First-principles data

| crystal | symmetry | functional | electronic dielectric permittivity ε<sub>el</sub> (r2SCAN meta-GGA) | measured |
|---|---|---|---|---|
| ordered In<sub>1.5</sub>Al<sub>0.5</sub>Ge<sub>0.5</sub>Si<sub>0.5</sub>As<sub>2</sub> | No. 8 | r2SCAN | 11.92 | - |
| Ba<sub>4</sub>AgHgSnSb | No. 160 | r2SCAN | 32.66 | - |
| ordered Hg<sub>0.5</sub>Zn<sub>0.5</sub>BeTe<sub>2</sub> | No. 25 | r2SCAN | 8.36 | - |
| 4H-gallium selenide | - | r2SCAN | 6.82 | GaSe (phase not stated): electronic permittivity = 7.443 (high frequency) |
| As2Te2Se | R-3m | r2SCAN | 32.88 | - |
| CaAs<sub>2</sub>O<sub>6</sub> | No. 193 | r2SCAN | 3.34 | - |
| beta-NaFeO2-type magnesium silicon nitride | - | r2SCAN | 4.07 | - |
| Mg2AlF7 | C2/m | r2SCAN | 1.84 | - |
| LaTiSbO<sub>6</sub> | No. 149 | r2SCAN | 4.24 | - |
| BaLaSiN<sub>3</sub> | No. 64 | r2SCAN | 6.64 | - |
| Cs<sub>2</sub>SrSnO<sub>3</sub> | No. 11 | r2SCAN | 3.62 | - |
| LiBa3CeMgCd4As7 | R3m | r2SCAN | 12.31 | - |
| chalcopyrite In<sub>0.5</sub>Ga<sub>0.5</sub>P | - | r2SCAN | 9.54 | - |
| K<sub>3</sub>TeSeSCl | No. 6 | r2SCAN | 3.52 | - |
| MgSiAs2 | Pna21 | r2SCAN | 8.60 | - |
| rock-salt CaO | Fm-3m | r2SCAN | 3.52 | electronic permittivity = 3.3 (rock-salt) |
| Te<sub>3</sub>Se<sub>3</sub> | No. 146 | r2SCAN | 18.01 | - |
| KNaCu6S4 | C2/m | r2SCAN | 7.65 | - |
| FrH | P63/mmc | r2SCAN | 2.70 | - |
| IrAlSi | No. 41 | r2SCAN | 17.97 | - |
| Cs<sub>4</sub>Sr<sub>4</sub>(AsO<sub>3</sub>)<sub>3</sub>(BO<sub>3</sub>) | No. 146 | r2SCAN | 2.80 | - |
| TlSbO<sub>2</sub> | No. 15 | r2SCAN | 5.33 | - |
| thallium selenite (Tl<sub>2</sub>SeO<sub>3</sub>) | No. 147 | r2SCAN | 4.59 | - |
| ZrSn<sub>2</sub>O<sub>6</sub> | No. 58 | r2SCAN | 4.25 | - |
| magnesium aluminate (MgAl<sub>2</sub>O<sub>4</sub>) | No. 74 | r2SCAN | 2.97 | MgAl2O4 (Fd-3m): electronic permittivity = 3 (from n squared) |
| scandium tellurate (Sc<sub>2</sub>TeO<sub>6</sub>) | No. 136 | r2SCAN | 4.14 | - |
| LiNdO<sub>2</sub> | No. 14 | r2SCAN | 4.10 | - |
| wurtsalt ZnZrN2 | P3m1 | r2SCAN | 7.95 | - |
| ordered KTl<sub>2</sub>LaSe<sub>0.25</sub>S<sub>2.75</sub> | No. 6 | r2SCAN | 5.58 | - |
| TiSi<sub>39</sub>C<sub>40</sub> | No. 6 | r2SCAN | 6.86 | - |
| beta-aluminum fluoride | - | r2SCAN | 1.80 | - |
| Rb<sub>2</sub>AgAlSb<sub>2</sub> | No. 72 | r2SCAN | 8.63 | - |